Simulation summary

r2SCAN gives an In atom (bonded to 6 O at 2.11 to 2.29 Å) in amorphous In-Ga-Zn oxide (In:Ga:Zn = 2:1:3) (defect-free, quenched sample 5) (remark: such values missed their lab check, which had only other elements; a learned potential made the glass) a ¹¹⁵In NQCC (C_Q) of -171 MHz and an asymmetry parameter of the nuclear quadrupole interaction of 0.77.
r2SCAN predicts that an In atom (with a share of the trapped electrons; neighbours O at 2.12, 2.25, 2.27 and 2.29 Å; nearest metal Ga at 2.75 Å; 1.97 Å from the defect) at an O vacancy holding one H (charge -1; as H on metal; the missing O was bonded to 2 In and 1 Ga; nearest metals Ga at 1.5 Å, In at 2.0 Å, In at 2.6 Å, In at 3.2 Å and Ga at 3.2 Å) in non-crystalline In-Ga oxide of metal composition In:Ga = 2:1 (remark: such values missed their lab check, which had only other elements; a learned potential made the glass; it may ionize in a larger cell; metals trap two of the electrons, and in HSE06 such forms are almost never as stable as charge +1) has a ¹¹⁵In NQCC (C_Q) of -117 MHz and an asymmetry parameter of the nuclear quadrupole interaction of 0.40.
LAK on r2SCAN geometries predicts that an In atom (bonded to 5 O; 3.15 Å from the defect) at interstitial H (charge -1; as H on metal; nearest metals Zn at 1.7 Å, In at 1.9 Å, In at 2.3 Å, In at 3.1 Å and In at 3.4 Å) in non-crystalline In-Zn oxide of metal composition In:Zn = 5:1 (remark: such values missed their lab check, which had only other elements; a learned potential made the glass; usually not the lowest form at this charge) has a ¹¹⁵In NQCC (C_Q) of 144 MHz.
r2SCAN gives an In atom (bonded to 5 O at 2.05 to 2.28 Å) in amorphous In-Ga-Zn-O (In:Ga:Zn = 1:2:1) (quenched structure 7, no defects) (remark: such values missed their lab check, which had only other elements; a learned potential made the glass) a ¹¹⁵In NQCC (C_Q) of -84 MHz and an asymmetry parameter of the nuclear quadrupole interaction of 0.30.
r2SCAN predicts that an In atom (bonded to 5 O; to 6 O without the defect; 2.46 Å from the defect) at an O vacancy holding one H (charge +1; as H on metal; the missing O was bonded to 3 In and 1 Zn; nearest metals In at 2.1 Å, In at 2.2 Å, In at 2.5 Å, Zn at 2.7 Å and In at 3.6 Å) in amorphous In-Zn oxide (In:Zn = 2:1) (remark: such values missed their lab check, which had only other elements; a learned potential made the glass; includes a lasting rearrangement of the glass; the sign means little, as η is near 1) has a ¹¹⁵In NQCC (C_Q) of -201 MHz and an asymmetry parameter of the nuclear quadrupole interaction of 0.95.
r2SCAN gives an In atom (bonded to 5 O at 2.09 to 2.16 Å) in non-crystalline In2O3 (quenched structure 7, no defects) (remark: such values missed their lab check, which had only other elements; a learned potential made the glass) a ¹¹⁵In NQCC (C_Q) of 285 MHz and an asymmetry parameter of the nuclear quadrupole interaction of 0.33.
HSE06 on r2SCAN geometries gives an In atom (bonded to 5 O; to 6 O without the defect; 2.20 Å from the defect) at an O vacancy (charge 0; the missing O was bonded to 1 In and 3 Zn; nearest metals Zn at 1.8 Å, Zn at 1.9 Å, In at 2.2 Å, Zn at 2.8 Å and Zn at 3.4 Å) in non-crystalline In-Zn oxide of metal composition In:Zn = 1:3 (remark: such values missed their lab check, which had only other elements; a learned potential made the glass) a ¹¹⁵In NQCC (C_Q) of -302 MHz.
LAK on r2SCAN geometries predicts that an In atom (bonded to 5 O; 3.37 Å from the defect) at an O vacancy holding two H (charge +2; as one H on metal and a hydroxyl; the missing O was bonded to 4 Zn; nearest metals Zn at 1.9 Å, Zn at 2.0 Å, Zn at 2.2 Å, Zn at 2.4 Å and Zn at 2.7 Å) in non-crystalline In-Zn oxide of metal composition In:Zn = 1:5 (remark: such values missed their lab check, which had only other elements; a learned potential made the glass) has a ¹¹⁵In NQCC (C_Q) of -160 MHz.
r2SCAN gives an In atom (bonded to 5 O; to 6 O without the defect; 2.65 Å from the defect) at interstitial H (charge +1; as a hydroxyl; nearest metals Zn at 2.3 Å, Zn at 2.5 Å, In at 2.6 Å, In at 2.8 Å and In at 2.8 Å) in amorphous In-Ga-Zn-O (In:Ga:Zn = 3:1:1) (remark: such values missed their lab check, which had only other elements; a learned potential made the glass; includes a lasting rearrangement of the glass; the sign means little, as η is near 1) a ¹¹⁵In NQCC (C_Q) of 201 MHz and an asymmetry parameter of the nuclear quadrupole interaction of 0.93.
r2SCAN predicts that an In atom (bonded to 6 O; 3.42 Å from the defect) at interstitial H (charge -1; as H on metal; nearest metals Ga at 1.6 Å, Ga at 1.6 Å, Ga at 2.5 Å, Ga at 3.1 Å and Ga at 3.3 Å) in amorphous In-Ga-Zn-O (In:Ga:Zn = 1:4:1) (remark: such values missed their lab check, which had only other elements; a learned potential made the glass; usually not the lowest form at this charge; includes a lasting rearrangement of the glass) has a ¹¹⁵In NQCC (C_Q) of 236 MHz and an asymmetry parameter of the nuclear quadrupole interaction of 0.73.
LAK on r2SCAN geometries gives an In atom (bonded to 6 O; 3.74 Å from the defect) at an O vacancy holding one H (charge -1; as H on metal; the missing O was bonded to 2 In, 1 Ga and 1 Zn; nearest metals Ga at 2.1 Å, In at 2.1 Å, Zn at 2.5 Å, In at 2.5 Å and In at 3.6 Å) in amorphous In-Ga-Zn-O (In:Ga:Zn = 3:2:1) (remark: such values missed their lab check, which had only other elements; a learned potential made the glass; metals trap two of the electrons, and in HSE06 such forms are almost never as stable as charge +1; includes a lasting rearrangement of the glass; the sign means little, as η is near 1) a ¹¹⁵In NQCC (C_Q) of 142 MHz.
HSE06 on r2SCAN geometries predicts that an In atom (bonded to 6 O; 3.89 Å from the defect) at an O vacancy holding one H (charge -1; as H on metal; the missing O was bonded to 2 In and 2 Zn; nearest metals Zn at 1.8 Å, Zn at 2.0 Å, In at 2.1 Å, In at 2.6 Å and Zn at 3.8 Å) in non-crystalline InGaZnO4 (remark: such values missed their lab check, which had only other elements; a learned potential made the glass; it may ionize in a larger cell; metals trap two of the electrons, and in HSE06 such forms are almost never as stable as charge +1) has a ¹¹⁵In NQCC (C_Q) of 300 MHz.
HSE06 on r2SCAN geometries gives an In atom (bonded to 6 O at 2.05 to 2.30 Å) in amorphous In-Ga-Zn oxide (In:Ga:Zn = 2:3:1) (defect-free, quenched sample 4) (remark: such values missed their lab check, which had only other elements; a learned potential made the glass; the sign means little, as η is near 1) a ¹¹⁵In NQCC (C_Q) of -224 MHz.
HSE06 on r2SCAN geometries predicts that an In atom (bonded to 5 O at 2.08 to 2.19 Å) in amorphous In-Zn oxide (In:Zn = 1:1) (defect-free, quenched sample 5) (remark: such values missed their lab check, which had only other elements; a learned potential made the glass) has a ¹¹⁵In NQCC (C_Q) of 185 MHz.
r2SCAN predicts that an In atom (bonded to 5 O and 1 H; to 6 O without the defect; 1.89 Å from the defect) at an O vacancy with one H 2.5 Å away (charge -1; as H on metal; the missing O was bonded to 2 In, 1 Ga and 1 Zn; the metals nearest to the vacant site are In at 1.8 Å, In at 1.9 Å, In at 2.7 Å, In at 3.3 Å and Ga at 3.6 Å) in amorphous In-Ga-Zn-O (In:Ga:Zn = 5:1:3) (remark: such values missed their lab check, which had only other elements; a learned potential made the glass; it may ionize in a larger cell; metals trap two of the electrons, and in HSE06 such forms are almost never as stable as charge +1) has a ¹¹⁵In NQCC (C_Q) of 185 MHz and an asymmetry parameter of the nuclear quadrupole interaction of 0.65.
LAK on r2SCAN geometries predicts that an In atom (bonded to 6 O; to 5 O without the defect; 2.53 Å from the defect) at interstitial H (charge -1; as a hydroxyl; nearest metals In at 2.5 Å, In at 2.5 Å, In at 2.6 Å, In at 2.8 Å and Ga at 3.0 Å) in amorphous In-Ga oxide (In:Ga = 1:1) (remark: such values missed their lab check, which had only other elements; a learned potential made the glass; metals trap two of the electrons, and in HSE06 such forms are almost never as stable as charge +1; includes a lasting rearrangement of the glass) has a ¹¹⁵In NQCC (C_Q) of 234 MHz.